DFT results

## SrZn3Ga (space group I4mm), neutral Sr vacancy (VSr), 25-atom cell, from the pure elements
vdW-DF2 results
remark: doubtful: it includes the strain energy of another functional's geometry
formation enthalpy: 2.58 eV

## Cu3Au-type MnNi3, Ge incorporated on the Ni sublattice (GeNi), 1 in 24
r²SCAN+rVV10 results
remark: doubtful
total spin moment per cell: 43.28 μ_B

## WReSSe3 (space group Pmn21), sheet, 1 layer
r²SCAN+rVV10+SOC results
remark: doubtful: the cells may differ in a second way, such as a distortion that only some of them made, so their differences needn't come from the stated change
cleaving energy: 0.40 J m⁻²

## Hf10Ga6N (space group P-31m)
DFT (r2SCAN) results
E_form: -0.72 eV per atom

## Ag3MnF7(010) (space group Cm), 10.6 Å film
DFT (r2SCAN) results
ionization energy: 6.15 eV

## YFe4Sn6, (001) film, about 9 Å thick (on the ordered crystal's own axes), with Si for the outermost Sn
DFT (r2SCAN) results
remark: doubtful
E_vac − E_F: 4.88 eV

## Ag2Cu3, (101) film, about 8 Å thick, with Ti for the outermost Ag
DFT-PBEsol results
E_vac − E_F: 4.07 eV

## Ga6NP2As3 (space group Pm), Zn incorporated on the Ga sublattice (ZnGa) (site 6 of 6), 1 in 12
MACE-MPA-0 (machine-learned potential) results
substitutional energy: 0.46 eV